Calculated properties

Compound  Symmetry  System  Method  Remark  Surface energy σ [J m-2]
SnPd3Mg6  P-3m1, No. 164  (0001)-oriented surface  r²SCAN  -  0.71
Ca6PbN2Se  Fm-3m  (211) surface  r²SCAN  -  0.97
Al4TeS8  F-43m, No. 216  (311)-oriented surface  r²SCAN  -  0.08
GaSn2Br5  I4/mcm  (114) surface  r²SCAN+rVV10  -  0.20
Be3Ru  Pmma, No. 51  (310)-oriented surface  r²SCAN  may be polar  2.80
CsB2PO6  C2/c, No. 15  (101)-oriented surface  r²SCAN  -  0.42
RuMgScSb  F-43m, No. 216  (311)-oriented surface  r²SCAN  may be polar  0.61
PbFrF3  R3m, No. 160  (01-12)-oriented surface  r²SCAN+rVV10  -  0.25
orthorhombic lanthanum scandate  -  (121)-oriented surface  r²SCAN  -  1.25
tristrontium aluminate (Sr3Al2O6)  P2_12_12, No. 18  (101)-oriented surface  r²SCAN  -  1.07
NbRhGe  P-62m  (11-21) surface  r²SCAN+rVV10  -  2.12
BeMnB3  Pmn2_1, No. 31  (101)-oriented surface, no spin  r²SCAN  -  2.32
Re2NbTa2  I4/mmm, No. 139  (103)-oriented surface  r²SCAN  -  3.44
Al6NbZr  P4/mmm, No. 123  (113)-oriented surface  r²SCAN  -  1.85
CaNb2O6  P-3  (01-11) surface  r²SCAN  -  0.76
CuSrLiSiS4  Pc, No. 7  (010)-oriented surface  r²SCAN  -  0.29